PBEsol run on Sn occupying Ti sites at the (011) twin plane in C54 TiSi2, 0.88 solute atoms per nm², with a the shortest axis and c the longest (remark: not checked against measurements) finished: segregation energy at the most favourable site relative to the corresponding bulk TiSi2 site, negative if bound = -0.86 eV